DFT results

[rev-vdW-DF2//r²SCAN+rVV10] bare monoclinic WO3(001), reaction SiMe3(NMe2) → SiMe3* + NMe2* (dissociative adsorption), 1.08 nm² cell (remark: r2SCAN+rVV10 missed its lab check on barriers; the path was followed in a higher electronic state): transition-state energy relative to the adsorbed state = 1.50 eV, apparent activation energy (TS relative to the separated reactants) = 0.86 eV, max(Ej − Ei) over all states i and later states j of the reaction path = 1.50 eV